Calculated properties

Q: What does PBEsol give for a 4-atom Ti cluster on Rh(111) (lowest form found, unreacted with the surface) (remark: the same calculation in r2SCAN+rVV10 missed its lab check; rests on an intact structure that is metastable against reacting with the surface)?
A: The energy required to break up into separate 2- and 2-atom clusters on the surface is -0.59 eV.